Calculated properties

| formula | space group | system | theory | remark | harmonic mean of the directional hole effective masses [m_e] |
|---|---|---|---|---|---|
| tetragonal Bi2O2ClBr | P4mm, no. 99 | 2D form, 2L | rev-vdW-DF2 | doubtful | 1.171 |
| monoclinic GaYI4 | C2/m, no. 12 | 2D form, 2L | r2SCAN+rVV10 | - | 0.528 |